trigonal Li2NiO2 (lithium nickel oxide) (P-3m1) by r2SCAN+U => formation energy -1.71 eV per atom
monoclinic ordered AgAlSe0.5S1.5 (C2) by HSE06 => formation energy -0.87 eV per atom
BaYCuTe3 (Cmcm) by r2SCAN+rVV10 => formation energy -1.48 eV per atom
NaLi3Mo6Se8 (P1) by r²SCAN => volume 19.2 Å³ per atom
trigonal Hf25Pd3Ge12 (hafnium palladium germanide) (P-31m) by r²SCAN => net magnetic moment 0.00 μB per atom
hexagonal Hf7Sn2N6 (hafnium tin nitride) (P-6m2) by r²SCAN => bulk modulus 184 GPa
orthorhombic MgBeS2 (magnesium beryllium sulfide) (Pna2_1), (100) slab by r²SCAN => surface energy 0.58 J/m²
hexagonal ordered Mg0.8Cd0.2S (P6_3/mmc) by r2SCAN+rVV10 => net magnetic moment 0.00 μB per atom
rhombohedral GdScO2 (gadolinium scandium oxide) (R-3m), (01-12) slab by r²SCAN => surface energy 0.89 J/m²
tetragonal intermetallic Fe6AlSn (P4/mmm) by r²SCAN => formation energy -0.02 eV per atom
Na3NbO4 (C2/m) by r²SCAN => shear modulus 50 GPa, Young's modulus 122 GPa
orthorhombic Be2GaGe2N5 (Cmc2_1) by HSEsol => theoretical band gap 3.84 eV
monoclinic GeSi4H2Cl (C2/m) by r2SCAN+rVV10 => density 2.38 g/cm³, energy above competing phases 58 meV/atom, cohesive energy 3.85 eV/atom
triclinic Li2Mg2Hg3Al2S9 (P1) by r2SCAN+rVV10 => density 4.21 g/cm³, cohesive energy 3.53 eV/atom
triclinic CaMgMo6S8 (calcium magnesium molybdenum sulfide) (P1) by r2SCAN+rVV10 => formation energy -1.08 eV per atom
hexagonal TiW4C5 (titanium tungsten carbide) (P6_3/mmc), partner: Ag(111), face: (1 1 0) by a learned potential, on a structure that it relaxed and DFT didn't => work of adhesion to Ag(111) by a learned potential, on a structure that it relaxed and DFT didn't 2.63 J/m², wetting ratio with Ag(111) by a learned potential, on a structure that it relaxed and DFT didn't 1.07, energy of the interface with Ag(111) by a learned potential, on a structure that it relaxed and DFT didn't 3.09 J/m²
rhombohedral Ti2TaAu2N2 (titanium tantalum gold nitride) (R-3m) by r²SCAN => volume 13.2 Å³ per atom
orthorhombic Cs2GeSb2 (Ibam) by r²SCAN => electronic permittivity by r2SCAN 6.69
orthorhombic K2MgGeS4 (Fddd) by r2SCAN+rVV10 => formation energy -1.23 eV per atom
rhombohedral GePH (R3m) by HSE06+D3 => volume 17.4 Å³ per atom
trigonal Zn4HfTe6 (zinc hafnium telluride) (P-3m1) by r²SCAN => bulk modulus 24 GPa
cubic YOF (F-43m) by PBE0 => net magnetic moment 0.00 μB per atom
hexagonal KBeP (potassium beryllium phosphide) (P6_3/mmc) by r²SCAN => net magnetic moment 0.00 μB per atom
orthorhombic SrV10O15 (strontium vanadium oxide) (Cmce) by r2SCAN+U => theoretical least direct gap 0.86 eV